DFT results

| Formula | Space group | Method | Interband imaginary permittivity ε″ at 0.5 eV | Interband imaginary permittivity ε″ at 0.75 eV | Interband imaginary permittivity ε″ at 1 eV | Interband imaginary permittivity ε″ at 1.25 eV | Interband imaginary permittivity ε″ at 1.5 eV | Interband imaginary permittivity ε″ at 2 eV |
|---|---|---|---|---|---|---|---|---|
| orthorhombic TiFePd4 | Cmmm | r²SCAN | 56 | 43 | 29 | 27 | 31 | 27 |
| ZrBe | Cmcm | r²SCAN | 71 | 56 | 34 | 22 | 18 | 14 |